Ca$_{3}$Ta$_{4}$O$_{12}$F$_{2}$ (R$\bar{3}$m), p-type conduction / r²SCAN + spin-orbit coupling / Seebeck coefficient at 300 K and a carrier concentration of 1e+18 cm⁻³ 731 μV K⁻¹ / Seebeck coefficient at 300 K and a carrier concentration of 1e+19 cm⁻³ 533 μV K⁻¹ / Seebeck coefficient at 300 K and a carrier concentration of 1e+20 cm⁻³ 335 μV K⁻¹ / Seebeck coefficient at 300 K and a carrier concentration of 1e+21 cm⁻³ 142 μV K⁻¹
6R-CaSi$_{2}$ (R$\bar{3}$m), p-type conduction / r²SCAN + spin-orbit coupling (remark: The undoped crystal's own electrons and holes change the coefficient by 10 μV/K or more up to 10²¹ per cm³ at 300 K, up to 10²¹ at 600 K and up to 10²¹ at 900 K, and the second set's often at heavier doping and lower temperature too. Those values, of which some even have their sign reversed, hang on the overlap, and on giving electrons and holes the same relaxation time. r2SCAN can close a real gap. HSE06 gives these bands no gap) / Seebeck coefficient at 300 K and a carrier concentration of 1e+18 cm⁻³ -11 μV K⁻¹ / Seebeck coefficient at 300 K and a carrier concentration of 1e+19 cm⁻³ -11 μV K⁻¹ / Seebeck coefficient at 300 K and a carrier concentration of 1e+20 cm⁻³ -11 μV K⁻¹ / Seebeck coefficient at 300 K and a carrier concentration of 1e+21 cm⁻³ -13 μV K⁻¹
Sc$_{2}$(CN$_{2}$)$_{3}$ (R$\bar{3}$c), p-type conduction / HSE06 + spin-orbit coupling / Seebeck coefficient at 300 K and a carrier concentration of 1e+18 cm⁻³ 782 μV K⁻¹ / Seebeck coefficient at 300 K and a carrier concentration of 1e+19 cm⁻³ 584 μV K⁻¹ / Seebeck coefficient at 300 K and a carrier concentration of 1e+20 cm⁻³ 385 μV K⁻¹ / Seebeck coefficient at 300 K and a carrier concentration of 1e+21 cm⁻³ 188 μV K⁻¹
BaZr(BO3)2 (R-3c), holes / HSE06 + spin-orbit coupling / Seebeck coefficient at 300 K and a carrier concentration of 1e+18 cm⁻³ 646 μV K⁻¹ / Seebeck coefficient at 300 K and a carrier concentration of 1e+19 cm⁻³ 448 μV K⁻¹ / Seebeck coefficient at 300 K and a carrier concentration of 1e+20 cm⁻³ 254 μV K⁻¹ / Seebeck coefficient at 300 K and a carrier concentration of 1e+21 cm⁻³ 88 μV K⁻¹